Calculated properties

Formula  System  Method  Remark  Surface excess stress parallel to the cell edge of length 5.81 Å (positive values indicate tension) [N/m]  Surface stress perpendicular to the 5.81 Å cell edge (tensile positive) [N/m]  Magnitude of the surface shear stress along the 5.81 Å cell edge [N/m]
(010)-oriented freestanding β-Ga₂O₃ (C2/m) film 7 cation layers thick  clean slab, indexed to a 12.2 × 3.0 × 5.8 Å bulk cell  r²SCAN+rVV10  not checked against measurements  -0.16  2.54  0.53